6-atom Co cluster on α-cristobalite SiO2(101) at 4.9 Cl nm⁻², minimum-energy piled-up or vertical arrangement by r2SCAN+rVV10 -> shortest Co-Co bond length in the cluster 2.23 Å, shortest distance to a surface Cl atom 2.49 Å, cluster net charge from Bader analysis 0.07 e, total Hirshfeld spin moment of the cluster 13.9 μ_B, cluster–support adhesion energy, E_adh (gas-phase cluster fixed in the adsorbed geometry as reference, positive for binding) 0.85 eV